Simulation summary

Calculations on the band of the O-H stretch of hydrogen-bonded OH bonded to Si (one mode per cell) at the reacting site after the step O-HfCl3* + MeNH2 → O-HfCl2(NHMe)* + HCl (earlier: HfCl4 binds at O-H and loses Cl as HCl) on α-cristobalite SiO2(101) slab bearing 4.9 single silanols (≡Si-OH) per square nanometer of surface (1.6 nm² cell) with PBEsol (remark: such values missed their lab check in r2SCAN+rVV10; another conformer than in r2SCAN+rVV10; the product may have lower forms) yield a harmonic frequency of 2745 cm^-1.
With r2SCAN+rVV10, we obtain for the band of the symmetric N-C stretch of CH2 bonded to C and N (mixed with the N-Si stretch of SiH2 bonded to N and O; rock of CH3 bonded to C; the lower in wavenumber of 2 such; one mode per cell) at the reacting site before the step O-H* + O-SiH2(NEt2)* → (O)2SiH2* + HNEt2 (earlier: SiH2(NEt2)2 binds at O-H and loses NEt2 as HNEt2) on amorphous InGaZnO4 with 6.9 OH per nm² (1.2 nm² cell) (remark: such values missed their lab check in r2SCAN+rVV10; one small patch, and a learned potential made the glass) a harmonic frequency of 662 cm^-1.